Calculated properties

- hydrogen-passivated silicon (110) surface outside the reaction site, reaction SiH2Cl2(g) → SiHCl2* + H* (dissociative adsorption) at two bonded surface atoms (bare Si and bare Si), 1.25 nm² surface cell: HSE06-D3(BJ)//r2SCAN+rVV10 with a ωB97M-V cluster correction (remark: not checked against measurements) reactant adsorption energy (negative if bound) -0.47 eV, reaction energy relative to the separated reactants -2.49 eV
- OH-terminated amorphous SiO2 (4.1 OH nm⁻²), etch step (*O)2SiF2 + CF4(g) → (*O)SiF3 + *OCF3 (CF4 breaking the Si-O back bond; once the site has reacted with 1 HF), fourfold-coordinated Si, initially 1.57/1.58 Å from its F neighbors and 1.60/1.61 Å from its O neighbors, 1.61 Å bond dissociates, 1.45 nm² simulation cell: rev-vdW-DF2//r2SCAN+rVV10 (remark: not checked against measurements; one patch of a glass that a learned potential made; one site of one small amorphous model; the surface is metastable, as it has a lower form) E_ads of the reactant (negative if bound) -0.23 eV, reaction energy from separated reactants to product -0.36 eV, ΔE_rxn (separated reactants → product, best site found) -0.51 eV
- H:Si(001)-2×1, reaction GaCH3(g) + H* → GaH(CH3)* (insertion in a surface bond) at a surface Ge atom next to Si, 2.36 nm² supercell: r2SCAN+rVV10 (remark: not checked against measurements) E_ads before reaction (negative = bound) -0.68 eV, reaction energy relative to the separated reactants -1.49 eV
- bromine-terminated Ge(001)-2×1 surface, reaction H2(g) + Br* → H* + HBr(g) (exchange with a surface group; the two bonds swap partners) at a surface Ge atom, 2.56 nm² surface cell: rev-vdW-DF2//r2SCAN+rVV10 (remark: not checked against measurements) reactant adsorption energy (negative if bound) -0.03 eV, E_rxn (separated products vs. separated reactants) 0.75 eV, energy of reaction from isolated reactants to adsorbed products, before any product desorbs 0.55 eV, desorption energy of the gaseous product 0.20 eV
- 4H-SiC(0001), with one OH on each top Si atom, reaction O-H* + SiMe3(NMe2) → O-SiMe3* + HNMe2 (first ligand exchange), 0.98 nm² surface cell: RPBE//r2SCAN+rVV10 (remark: not checked against measurements; on the hexagonally stacked one of this polytype's two terraces) reactant adsorption energy (negative if bound) 0.41 eV, E_rxn (separated products vs. separated reactants) 0.31 eV, energy of reaction from isolated reactants to adsorbed products, before any product desorbs 0.51 eV, desorption energy of the gaseous product -0.20 eV
- beta-Si3N4 (0001) surface, 6.0 NH2/nm² + 6.0 NH/nm², reaction N-H* + BCl3 → N-BCl2* + HCl (first ligand exchange), 1.50 nm² surface cell: ωB97M-V//r2SCAN+rVV10 (remark: not checked against measurements) reactant adsorption energy (negative if bound) -1.73 eV, E_rxn (separated products vs. separated reactants) -0.82 eV, energy of reaction from isolated reactants to adsorbed products, before any product desorbs -0.92 eV, desorption energy of the gaseous product 0.10 eV
- fluorinated wurtzite ZnO(10-10), with 11.9 F per nm², ligand transfer F* + HI → I* + HF, which hands I to a top Zn atom (originally bonded to 4 F and 1 O), 1.34 nm² cell: HSE06-D3(BJ)//r2SCAN+rVV10 (remark: not checked against measurements; the surface is metastable, as it has a lower form) reactant adsorption energy before reaction (negative means binding) -0.41 eV, reaction energy at infinite separation of both reactants and products -1.00 eV, energy of reaction from the isolated reactants to the adsorbed products, without desorption -1.11 eV, product desorption energy 0.11 eV
- hydroxylated m-HfO2(001) with 7.6 bridging OH groups per nm², reaction O-H* + Hf(NEtMe)4 → O-Hf(NEtMe)3* + HNEtMe (first ligand exchange), 1.06 nm² surface cell: RPBE//r2SCAN+rVV10 (remark: not checked against measurements; crowded by its periodic images) reactant adsorption energy (negative if bound) 1.80 eV
- Mo(110), with half a layer of O in threefold hollows (2×1), etch step *Mo + *OH + HF(g) → *Mo-F + H2O(g) (HF turning OH into H2O; once the site has reacted with 1 HF), 1.12 nm² surface cell: RPBE//r2SCAN+rVV10 (remark: not checked against measurements) reactant adsorption energy before reaction (negative means binding) -0.26 eV, reaction energy at infinite separation of both reactants and products 0.26 eV, ΔE_rxn (separated reactants → separated products, most favourable site found) -0.04 eV, energy of reaction from the isolated reactants to the adsorbed products, without desorption 0.19 eV
- amorphous InGaZnO4 surface with an OH density of 6.9 nm⁻², etch step HF(g) → F (on 1 Ga) + H (on 1 O) (HF splitting its H-F bond, starting over Ga and O), 1.16 nm² surface cell: HSE06-D3(BJ)//r2SCAN+rVV10 (remark: not checked against measurements; one patch of a glass that a learned potential made; the surface is metastable, as it has a lower form) reactant adsorption energy before reaction (negative means binding) -0.78 eV, reaction energy from the separated reactants to the product -0.78 eV
- adsorbate-free InP(110), reaction SiMe3(NMe2) → SiMe3* + NMe2* (dissociative adsorption), 1.47 nm² surface cell: r2SCAN+rVV10 (remark: not checked against measurements) reactant adsorption energy (negative if bound) -1.17 eV, reaction energy relative to the separated reactants -0.57 eV
- amorphous AlF3 (a-AlF3), ligand transfer F* + Si(CH3)4 → CH3* + SiF(CH3)3, which hands CH3 to a top Al atom (originally bonded to 5 F), 1.39 nm² surface cell: RPBE//r2SCAN+rVV10 (remark: not checked against measurements; one site of one small amorphous model) reactant adsorption energy before reaction (negative means binding) 0.00 eV, reaction energy at infinite separation of both reactants and products 0.23 eV, energy of reaction from the isolated reactants to the adsorbed products, without desorption 0.74 eV, product desorption energy -0.51 eV
- chlorinated rutile TiO2(110) surface with 2.6 terminal and 2.6 bridging Cl atoms per nm², etch step *TiCl2 + HCl(g) → *TiCl2-Cl + H (on 1 O) (HCl splitting its H-Cl bond), site with one Ti having initial d(Ti–O) = 1.83, 1.84, 1.96, 2.01 Å and d(Ti–Cl) = 2.47, 2.50 Å, cell area 1.15 nm²: RPBE//r2SCAN+rVV10 (remark: not checked against measurements; includes the strain of a crowded layer; sensitive to the slab's thickness) reactant adsorption energy before reaction (negative means binding) 0.17 eV